Task: estimate the r²SCAN+U result for CoV2O5F2 (C2/m).
Answer: largest local moment 2.57 μB, magnetization 0.00 T and energetic preference for ferromagnetism over the lowest-lying alternative ordering -0.8 meV per magnetic atom

Q: What does r²SCANh give for Ca2TiSiO6 (Fm-3m)?
A: The computed min. direct gap is 3.80 eV, the ρ is 4.14 g cm⁻³ and the energy relative to competing phases is 82 meV per atom.

Task: estimate the r²SCAN+U result for calcium ferrate(IV) (R-3c).
Answer: computed band-gap energy 0.00 eV

Task: estimate the HSEsol result for Ga2TeS2 (I41md).
Answer: computed min. direct gap 3.11 eV, ρ 4.36 g cm⁻³ and energy relative to competing phases -19 meV per atom

Q: What does r²SCAN+rVV10 give for LaIrI (P4/nmm)?
A: The atomic volume is 29.3 Å³ per atom.

Q: What does DFT (r2SCAN) give for Li2Y2Co15 (R-3m)?
A: The largest local moment is 1.90 μB, the magnetization is 1.18 T, the unsigned degree of spin polarisation at EF is 58 % and the energetic preference for ferromagnetism over the lowest-lying alternative ordering is 192.1 meV per magnetic atom.

Q: What does r²SCAN+rVV10 give for Na2BaSe2 (Cmc21)?
A: The ρ is 4.03 g cm⁻³, the energy relative to competing phases is 42 meV per atom and the cohesive energy Ec is 3.65 eV per atom.

Q: What does DFT (r2SCAN) give for cesium tetrafluoroaluminate (P4/mmm)?
A: The ρ is 4.36 g cm⁻³, the energy relative to competing phases is 10 meV per atom and the cohesive energy Ec is 4.94 eV per atom.

Q: What does r²SCAN+U give for Al3CrO6 (R-3c)?
A: The ρ is 4.31 g cm⁻³ and the energy relative to competing phases is 16 meV per atom.

Task: estimate the DFT (r2SCAN) result for Rb2ThUO6 (Fm-3m).
Answer: ρ 7.13 g cm⁻³, energy relative to competing phases 59 meV per atom and cohesive energy Ec 6.18 eV per atom

Task: estimate the r²SCAN+rVV10 result for BaLaF5 (C2/c).
Answer: ρ 5.43 g cm⁻³, energy relative to competing phases 35 meV per atom and cohesive energy Ec 5.95 eV per atom

Q: What does DFT (r2SCAN) give for NiCrO(PO4) (Pnma)?
A: The atomic volume is 10.5 Å³ per atom.

Task: estimate the r²SCAN+D4 result for germanium arsenide (C2).
Answer: formation energy per atom 0.06 eV per atom

Task: estimate the DFT (r2SCAN) result for DyMo6S8 (R-3).
Answer: atomic volume 18.2 Å³ per atom

Q: What does hybrid DFT (HSE06) give for MgNiPtO4 (Imma)?
A: The computed band-gap energy is 3.84 eV.

Q: What does DFT (r2SCAN) give for NaLi5F6 (P-3m1)?
A: The formation energy per atom is -3.11 eV per atom.

Q: What does r²SCAN+U give for Lu2FeO4 (I41/amd)?
A: The ρ is 8.14 g cm⁻³ and the energy relative to competing phases is 127 meV per atom.

Q: What does HSE06+D3 give for AuTeI (P21/c)?
A: The formation energy per atom is -0.06 eV per atom.

Q: What does DFT (r2SCAN) give for CsAuTeO5 (Cmcm)?
A: The net magnetization is 0.00 μ_B/atom.

Task: estimate the r²SCAN+U result for calcium chromite (P21/m).
Answer: computed min. direct gap 3.25 eV

Task: estimate the r²SCAN+rVV10 result for LaAuSn (P63mc).
Answer: bulk elastic modulus 79 GPa

Q: What does DFT (PBE) give for cerium monotelluride (Cmcm)?
A: The net magnetization is 0.81 μ_B/atom.

Q: What does HSEsol give for strontium zinc tungstate (C2/m)?
A: The computed band-gap energy is 4.60 eV.

Task: estimate the DFT (r2SCAN) result for CrRuRhSb (F-43m).
Answer: computed band-gap energy 0.00 eV

Task: estimate the r²SCAN+U result for Mg4Mn5(AsO4)6 (C2).
Answer: net magnetization 0.00 μ_B/atom

Task: estimate the PBE0 result for cubic perovskite barium metasilicate (Pm-3m).
Answer: computed band-gap energy 4.05 eV

Q: What does r²SCAN+rVV10 give for CdI2-type manganese dioxide?
A: The ρ is 4.64 g cm⁻³ and the cohesive energy Ec is 5.04 eV per atom.
When MnO2 (phase not stated) is measured, the cohesive energy is 1299.1 kJ/mol (298.15 K, atomisation enthalpy at 298 K). When MnO2 (pyrolusite, rutile type, P42/mnm) is measured, the density is 5.234 g/cm³ (298 K, X-ray density).

Q: What does r²SCAN+rVV10 give for Tl2CdSnTe4 (I-42m)?
A: The computed min. direct gap is 0.72 eV.

Q: What does DFT (r2SCAN) give for CsPdGaSe3 (Cmcm)?
A: The formation energy per atom is -0.82 eV per atom.

Q: What does DFT (PBE) give for CrV3N4 (P-6m2) (no spin)?
A: The bulk elastic modulus is 338 GPa.

Task: estimate the DFT (r2SCAN) result for YMgSi (P-62m).
Answer: bulk elastic modulus 72 GPa

Task: estimate the r²SCAN+U result for BaLaCoO4 (C2/m).
Answer: formation energy per atom -2.66 eV per atom